[HSEsol] 4H-SiC (P63mc), Be on Si's site next to Sc on Si's site, in its lowest form at each charge (remark: not checked against measurements): lowest principal value of the defect elastic dipole, q = -2, Fermi energy at the valence-band maximum (expansion positive) = 7.7 eV, middle of the three eigenvalues of the elastic dipole P, charge state q = -2, Fermi level pinned at the VBM, P > 0 for expansion = 12.3 eV, highest elastic dipole principal value for the defect with charge -2, Fermi level at the top of the valence band (expansion positive) = 13.0 eV